Task: estimate the HSE06 on r2SCAN geometries result for an O atom (bonded to 1 In, 2 Ga and 1 Zn at 1.82 to 2.26 Å) in amorphous indium gallium zinc oxide with an atomic ratio of In:Ga:Zn = 3:1:2 (pristine structure from quench run 2) (remark: such values missed their lab check; a learned potential made the glass).
Answer: ¹⁷O quadrupolar coupling constant C_Q -3.04 MHz

Task: estimate the HSE06 on r2SCAN geometries result for an O atom (bonded to 1 Ga and 3 Zn; 2.26 Å from the defect) at an O vacancy (charge +2; the missing O was bonded to 1 In, 1 Ga and 2 Zn; nearest metals Ga at 2.0 Å, Zn at 2.1 Å, Zn at 2.2 Å, In at 2.4 Å and Ga at 3.5 Å) in InGaZnO4 in the amorphous state (remark: such values missed their lab check; a learned potential made the glass).
Answer: ¹⁷O quadrupolar coupling constant C_Q -3.22 MHz

Task: estimate the LAK on r2SCAN geometries result for an O atom (bonded to 1 In, 1 Ga and 2 Zn; 3.05 Å from the defect) at an O vacancy holding one H (charge +1; as H on metal; the missing O was bonded to 2 In and 2 Zn; nearest metals Zn at 2.0 Å, In at 2.2 Å, In at 2.2 Å, Zn at 2.5 Å and Zn at 3.5 Å) in amorphous indium gallium zinc oxide with an atomic ratio of In:Ga:Zn = 2:1:1 (remark: such values missed their lab check; a learned potential made the glass).
Answer: ¹⁷O quadrupolar coupling constant C_Q -1.01 MHz

Task: estimate the HSE06 on r2SCAN geometries result for an O atom (bonded to 1 In, 1 Ga and 1 Zn at 1.84 to 2.17 Å) in amorphous indium gallium zinc oxide with an atomic ratio of In:Ga:Zn = 2:2:1 (pristine structure from quench run 1) (remark: such values missed their lab check; a learned potential made the glass).
Answer: ¹⁷O quadrupolar coupling constant C_Q 4.39 MHz